Computed values

crystal & space group & functional & result \\
\hline
Mn6AlSi & P4/mmm & DFT-r2SCAN & bulk modulus 126 GPa \\
tetragonal Cu₂CoSiTe₄ & I4̄2m, #121 & DFT-HSE06 & calculated least direct gap 1.31 eV; calculated band gap with spin-orbit coupling 1.15 eV \\